Simulation summary

| formula | symmetry | system | experiment | method | result |
|---|---|---|---|---|---|
| ordered K₁.₅Na₀.₅CrO₄ | P3̄m1 | -1% [0001] uniaxial strain | - | DFT (LDA) | energy relative to the unstrained cell 0.428 meV/atom; uniaxial stress, positive in tension -0.962 GPa |
| cadmium sulphide (CdS) | P6₃mc | at 12 GPa | CdS (zincblende, F-43m) at ambient pressure: band gap = 2.4 eV (300 K, direct) | vdW-DF2 | calculated band gap 1.69 eV |